Crystal & Case & Theory & Result \\
\hline
uncharged aqueous species [Sn(SO₄)(H₂O)₃] & distorted seesaw, singlet, ligand bound by 1 sulfuryl O; ligand, in any protonation state: sulfate & ωB97M-V/SMD//B3LYP-D4 with no outer waters & partial charge on Sn from IAO population analysis 1.22 e; SO₄ ligand charge (IAO) -1.52 e; average net charge per water ligand from IAO population analysis 0.10 e; IAO partial charge of the most positively charged hydrogen atom 0.432 e \\
uncharged aqueous species [Sn(H₃SiO₄)(OH)₃(H₂O)₂] & distorted octahedral, singlet, ligand bound by 1 O, protonated at O ×3; ligand, in any protonation state: silicate & ωB97M-V/SMD//B3LYP-D4 with no outer waters & partial charge on Sn from IAO population analysis 1.97 e; H₃SiO₄ ligand charge (IAO) -0.63 e; average net charge per water ligand from IAO population analysis 0.16 e; IAO group charge averaged over the hydroxide ligands -0.55 e; IAO partial charge of the most positively charged hydrogen atom 0.442 e \\
uncharged aqueous species [Sn(HPO₄)(H₂O)₃] & distorted seesaw, singlet, ligand bound by 1 phosphoryl O, protonated at phosphoryl O; ligand, in any protonation state: phosphate & ωB97M-V/SMD//B3LYP-D4 with no outer waters & partial charge on Sn from IAO population analysis 1.19 e; HPO₄ ligand charge (IAO) -1.45 e; average net charge per water ligand from IAO population analysis 0.09 e; IAO partial charge of the most positively charged hydrogen atom 0.428 e \\
[Sn(C₃H₂O₄)(OH)₄]²⁻ anion in water & octahedral, singlet, ligand bound by 2 carboxyl O; ligand, in any protonation state: malonate & ωB97M-V/SMD//B3LYP-D4 with no outer waters & partial charge on Sn from IAO population analysis 1.92 e; intrinsic atomic orbital charge on the malonate ligand -1.47 e; IAO group charge averaged over the hydroxide ligands -0.61 e; IAO partial charge of the most positively charged hydrogen atom 0.381 e \\